Computed values

formula & case & functional & remark & O 1s binding energy relative to the average for oxygen in the defect-free film [eV] \\
\hline
InGaZnO₄ in a low-density amorphous state at 5.53 g/cm³ & O atom (of a hydroxyl; neighbours Ga at 1.93 Å (which has 4 O), Zn at 2.03 Å (5 O); H at 0.968 Å; 0.97 Å from the defect) at interstitial H (charge -1; as a hydroxyl; nearest metals Ga at 2.4 Å, Zn at 2.5 Å, In at 3.1 Å, Ga at 3.4 Å and Zn at 3.6 Å) & r2SCAN ΔSCF & a learned potential made the glass; metals trap two of the electrons, and in HSE06 such forms are almost never as stable as charge +1; includes a lasting rearrangement of the glass; without the cell's charged background, about 0.2 eV higher per unit of positive charge & 2.11 \\